DFT results

formula & space group & system & functional & a [Å] & cell length c [Å] & density [g/cc] & mean nearest-neighbour (NN) spacing [Å] & d$_{min}$(Au–first shell) [Å] & largest Au–ligand distance in the first coordination shell [Å] \\
\hline
tetragonal RbLiAu$_{2}$ & P4/mmm & pressurized to 2 GPa & DFT (PBEsol) & 3.240 & 7.802 & 9.863 & 2.832 & 2.696 & 2.842 \\